First-principles data

palmierite-type Ba3Nb2O8, Lu incorporated on the Ba sublattice (6-fold site), 1 in 12 by LDA (remark: doubtful) => total spin moment per cell 0.002 Bohr magnetons, largest local spin magnetic moment μ_spin 0.000 Bohr magnetons